Simulation summary

At the HISS level, the BiSn6Ni (110) surface in C2/m, monoclinic (10.3 Å thick) shows a WF of 4.3 eV.